Computed values

Within HSE06 on r²SCAN geometries, an O atom (bonded to 1 In, 1 Ga and 2 Zn; 3.83 Å from the defect) at an O vacancy holding one H (charge -1; as H on metal; the missing O was bonded to 2 In, 1 Ga and 1 Zn; nearest metals In at 2.1 Å, Zn at 2.1 Å, Ga at 2.1 Å, In at 2.2 Å and Zn at 3.3 Å) in amorphous In-Ga-Zn oxide (In:Ga:Zn = 2:1:3) (remark: such values missed their lab check; a learned potential made the glass; metals trap two of the electrons, and in HSE06 such forms are almost never as stable as charge +1; includes a lasting rearrangement of the glass) is found to have a ¹⁷O quadrupole coupling constant (C_Q) of 3.46 MHz. An O atom (bonded to 1 In, 1 Ga and 1 Zn; 3.28 Å from the defect) at interstitial H (charge -1; as H on metal; nearest metals In at 1.7 Å, In at 2.0 Å, Ga at 2.6 Å, Ga at 2.7 Å and Ga at 3.5 Å) in amorphous oxide with a metal composition of In:Ga:Zn = 3:2:1 was studied in HSE06 on r²SCAN geometries (remark: such values missed their lab check; a learned potential made the glass; usually not the lowest form at this charge), where its ¹⁷O quadrupole coupling constant (C_Q) equals 4.32 MHz.